Calculated properties

| Compound | Symmetry | Case | Method | Result |
|---|---|---|---|---|
| NaBa2TcH6 | P-3m1 | - | DFT (PBEsol) | net moment 0.00 μB/atom |
| NaCdSb | Pnma | - | optB86b-vdW | density 5.31 g/cm³; energy above competing phases 8 meV/atom |
| Cs₂CaGeBr₆ | Fm3̄m | - | HSE06 hybrid DFT | calculated least direct gap 4.05 eV |
| Ta₂Ni₃Se₈ | Pbam | - | r2SCAN meta-GGA | density 6.92 g/cm³; energy above competing phases -34 meV/atom; cohesive energy 4.54 eV/atom |
| Ag₅AsS₄Cl₂ | Amm2 | - | r2SCAN+rVV10 | net moment 0.00 μB/atom |
| CaSnI₄ | Pmma | - | r2SCAN, averaged at 300 K | mean hole mass 0.55 mₑ |
| AsTeI | Pnma | - | r2SCAN+rVV10 | lowest optical vibration at Γ 22 cm⁻¹; highest vibration at Γ, with the longitudinal shift 220 cm⁻¹; mean frequency of the polar vibrations 48 cm⁻¹ |
| Na₅LuW₄O₁₆ | C2/m | - | r2SCAN meta-GGA | density 5.61 g/cm³; energy above competing phases 82 meV/atom; cohesive energy 5.78 eV/atom |
| Ge₃Te₂Se | P3m1 | - | r2SCAN, averaged at 300 K | mean hole mass 0.37 mₑ |
| Lu3Pd3GeAs2 | P3m1 | no spin | r2SCAN meta-GGA | volume 20.5 Å³/atom |
| SrCd₃Ga₂ | P6/mmm | - | r2SCAN meta-GGA | energy of formation -0.20 eV/atom |
| RhBO₃ | C2/c | - | r2SCAN meta-GGA | energy of formation -1.58 eV/atom |
| Li₂ThSb₂ | P3̄m1 | temperature: 600, carriers: holes, doping: 19 | phonons at Γ and the response to a field (r2SCAN+rVV10) | static permittivity, as AMSET was given it 21.2; polar phonon's effective energy 22 meV |
| LaPo | Fm3̄m | - | r2SCAN+rVV10 | volume 36.1 Å³/atom |
| Mg₂HgTe₃ | P3m1 | - | r2SCAN+rVV10 | energy of formation -0.73 eV/atom |
| KTlO | C2/m | - | HSE06, on the structure from r2SCAN+rVV10 | electronic permittivity in HSE06 4.55 |
| Ca(N3)2 | C2/m | - | HSE06 hybrid DFT | calculated least direct gap 5.55 eV |
| InBr₃ | C2/m | - | r2SCAN+rVV10 with independent particles and HSE06's gap, at 589 nm | birefringence at 589 nm, if that lies below the direct gap 0.028; refractive index at 589 nm, if that lies below the direct gap 2.06 |
| MgBe₄S₅ | P2₁ | - | HSE06 hybrid DFT | calculated band gap 4.94 eV |
| SrBe₃O₄ | P6̄2c | - | r2SCAN, averaged at 300 K | mean hole mass 2.00 mₑ |
| Na3Dy(BO3)2 | P212121 | - | r2SCAN, quasi-harmonic to first order | mean linear thermal expansion at 300 K by r2SCAN 9.4 10⁻⁶/K; mean Grüneisen parameter at 300 K by r2SCAN 0.75; thermal pressure coefficient at 300 K by r2SCAN 1.79 MPa/K; thermal expansion along a at 300 K by r2SCAN 25.9 10⁻⁶/K; thermal expansion along b at 300 K by r2SCAN 27.1 10⁻⁶/K; thermal expansion along c at 300 K by r2SCAN -24.7 10⁻⁶/K |
| RbLiHfTe₃ | Cmcm | - | r2SCAN meta-GGA | net moment 0.00 μB/atom |
| LiPSe₂ | Pc | - | HSE06 hybrid DFT | calculated least direct gap 1.26 eV |
| MnNiAs₂ | P3̄m1 | - | DFT (PBE) | energy of formation -0.25 eV/atom |